Simulation summary

compound  symmetry  system  method  remark  N(E) within ~0.2 eV of EF [states/eV per atom]
TiIrZn2(110) surface  F-43m  8.6 Å slab  r2SCAN  doubtful: the cells may differ in a second way, such as a distortion that only some of them made, so their differences needn't come from the stated change  0.561